DFT results

Within MS2, Ti2TaNbO8 [Immm] (remark: doubtful) is found to have a DOS within ~0.4 eV of E_F of 0.383 states/eV per atom and a spin polarization near E_F of 52.61 %.
The (11-20) surface of Li5Cl3Br2 [R-3m] (7.2 Å film) was studied in LDA, where its VBM depth below vacuum equals 6.63 eV.